Compound & Case & Method & Remark & Result \\
\hline
amorphous InGaZnO4 & Zn atom (bonded to 4 O; 3.77 Å from the defect) at an O vacancy (charge 0; the missing O was bonded to 1 In and 2 Zn; nearest metals Zn at 1.9 Å, In at 1.9 Å, Zn at 2.3 Å, Ga at 2.8 Å and Ga at 3.0 Å) & r2SCAN & not checked against measurements; a learned potential made the glass; with the core hole its sign may differ & initial-state Zn 1s binding-energy shift (relative to its element's mean in the defect-free film) 0.20 eV; initial-state Zn 1s binding-energy shift (relative to the same atom without the defect) 0.09 eV \\
amorphous In-Zn-O with In:Zn = 1:5 & Zn atom (bonded to 3 O; to 4 O without the defect; 3.06 Å from the defect) at an O vacancy holding one H (charge -1; as H on metal; the missing O was bonded to 1 In and 3 Zn; nearest metals Zn at 1.8 Å, Zn at 2.2 Å, In at 2.3 Å, Zn at 2.5 Å and Zn at 3.1 Å) & r2SCAN & not checked against measurements; a learned potential made the glass; it may ionize in a larger cell; metals trap two of the electrons, and in HSE06 such forms are almost never as stable as charge +1; without the cell's charged background, about 0.2 eV higher per unit of positive charge; with the core hole its sign may differ & initial-state Zn 1s binding-energy shift (relative to its element's mean in the defect-free film) 0.78 eV; initial-state Zn 1s binding-energy shift (relative to the same atom without the defect) 0.63 eV \\
amorphous Ga-Zn-O with Ga:Zn = 1:1 & Zn atom (with a share of the trapped electrons; neighbours O at 1.99, 2.02 and 2.02 Å; nearest metal Ga at 2.62 Å; 1.97 Å from the defect) at an O vacancy holding one H (charge -1; as H on metal; the missing O was bonded to 1 Ga and 3 Zn; nearest metals Ga at 1.5 Å, Zn at 1.7 Å, Zn at 1.8 Å, Zn at 2.0 Å and Ga at 3.3 Å) & r2SCAN & not checked against measurements; a learned potential made the glass; metals trap two of the electrons, and in HSE06 such forms are almost never as stable as charge +1; without the cell's charged background, about 0.2 eV higher per unit of positive charge; with the core hole its sign may differ & initial-state Zn 1s binding-energy shift (relative to its element's mean in the defect-free film) 0.98 eV; initial-state Zn 1s binding-energy shift (relative to the same atom without the defect) 0.60 eV \\
a-InGaZnO (In:Ga:Zn = 1:3:6) & Zn atom (neighbours O at 1.94, 1.97 and 2.04 Å; H at 1.69 Å; nearest metal Zn at 2.92 Å; 1.69 Å from the defect) at interstitial H (charge -1; as H on metal; nearest metals Zn at 1.7 Å, Zn at 1.7 Å, Ga at 2.6 Å, Zn at 2.7 Å and Ga at 3.0 Å) & r2SCAN & not checked against measurements; a learned potential made the glass; usually not the lowest form at this charge; without the cell's charged background, about 0.2 eV higher per unit of positive charge; with the core hole its sign may differ & initial-state Zn 1s binding-energy shift (relative to its element's mean in the defect-free film) 0.25 eV; initial-state Zn 1s binding-energy shift (relative to the same atom without the defect) -0.23 eV \\
a-InGaZnO (In:Ga:Zn = 2:1:2) & Zn atom (bonded to 4 O; 2.78 Å from the defect) at interstitial H (charge -1; as a hydroxyl; nearest metals Ga at 2.3 Å, In at 2.4 Å, Zn at 2.7 Å, In at 2.7 Å and Zn at 2.8 Å) & r2SCAN & not checked against measurements; a learned potential made the glass; it may ionize in a larger cell; metals trap two of the electrons, and in HSE06 such forms are almost never as stable as charge +1; without the cell's charged background, about 0.2 eV higher per unit of positive charge; with the core hole its sign may differ & initial-state Zn 1s binding-energy shift (relative to its element's mean in the defect-free film) -0.36 eV; initial-state Zn 1s binding-energy shift (relative to the same atom without the defect) -0.03 eV \\
a-InGaZnO (In:Ga:Zn = 1:1:4) & Zn atom (neighbours O at 1.97, 2.04, 2.05, 2.13 and 2.36 Å; nearest metal Zn at 2.69 Å), defect-free, quenched sample 4 & r2SCAN & not checked against measurements; a learned potential made the glass & initial-state Zn 1s binding-energy shift (relative to its element's mean in the defect-free film) 0.39 eV \\
amorphous In-Zn oxide (In:Zn = 1:3) & Zn atom (bonded to 4 O; 3.35 Å from the defect) at interstitial H (charge -1; as H on metal; nearest metals Zn at 1.6 Å, Zn at 1.8 Å, Zn at 1.8 Å, Zn at 2.5 Å and Zn at 3.3 Å) & r2SCAN & not checked against measurements; a learned potential made the glass; usually not the lowest form at this charge; without the cell's charged background, about 0.2 eV higher per unit of positive charge; with the core hole its sign may differ & initial-state Zn 1s binding-energy shift (relative to its element's mean in the defect-free film) 0.02 eV; initial-state Zn 1s binding-energy shift (relative to the same atom without the defect) -0.18 eV \\
a-InGaZnO (In:Ga:Zn = 5:1:6) & Zn atom (bonded to 5 O; 2.97 Å from the defect) at an O vacancy holding one H (charge +1; as H on metal; the missing O was bonded to 2 In and 2 Zn; nearest metals Zn at 2.0 Å, In at 2.3 Å, Zn at 2.4 Å, In at 2.5 Å and Zn at 2.9 Å) & r2SCAN & not checked against measurements; a learned potential made the glass; without the cell's charged background, about 0.2 eV higher per unit of positive charge; with the core hole its sign may differ & initial-state Zn 1s binding-energy shift (relative to its element's mean in the defect-free film) -0.10 eV; initial-state Zn 1s binding-energy shift (relative to the same atom without the defect) 0.01 eV \\
a-InGaZnO (In:Ga:Zn = 3:1:1) & Zn atom (bonded to 4 O; 3.24 Å from the defect) at an O vacancy holding one H (charge +1; as H on metal; the missing O was bonded to 1 In and 3 Zn; nearest metals In at 2.0 Å, Zn at 2.1 Å, Zn at 2.2 Å, Zn at 2.7 Å and Zn at 3.2 Å) & r2SCAN & not checked against measurements; a learned potential made the glass; without the cell's charged background, about 0.2 eV higher per unit of positive charge; with the core hole its sign may differ & initial-state Zn 1s binding-energy shift (relative to its element's mean in the defect-free film) 0.10 eV; initial-state Zn 1s binding-energy shift (relative to the same atom without the defect) 0.13 eV \\
a-InGaZnO (In:Ga:Zn = 2:1:1) & Zn atom (bonded to 4 O; 3.90 Å from the defect) at an O vacancy holding two H (charge +2; as one H on metal and a hydroxyl; the missing O was bonded to 1 In, 1 Ga and 2 Zn; nearest metals In at 1.8 Å, Zn at 2.0 Å, Zn at 2.2 Å, Ga at 2.4 Å and Zn at 3.6 Å) & r2SCAN & not checked against measurements; a learned potential made the glass; without the cell's charged background, about 0.2 eV higher per unit of positive charge; with the core hole its sign may differ & initial-state Zn 1s binding-energy shift (relative to its element's mean in the defect-free film) 0.42 eV; initial-state Zn 1s binding-energy shift (relative to the same atom without the defect) 0.27 eV \\
a-InGaZnO (In:Ga:Zn = 1:1:2) & Zn atom (neighbours O at 1.89, 1.94, 2.03 and 2.22 Å; nearest metal Ga at 3.22 Å; 2.47 Å from the defect) at interstitial H (charge +1; as a hydroxyl; nearest metals In at 2.5 Å, Zn at 2.5 Å, Zn at 2.5 Å, Ga at 2.9 Å and In at 3.2 Å) & r2SCAN & not checked against measurements; a learned potential made the glass; without the cell's charged background, about 0.2 eV higher per unit of positive charge; with the core hole its sign may differ & initial-state Zn 1s binding-energy shift (relative to its element's mean in the defect-free film) 0.48 eV; initial-state Zn 1s binding-energy shift (relative to the same atom without the defect) 0.40 eV \\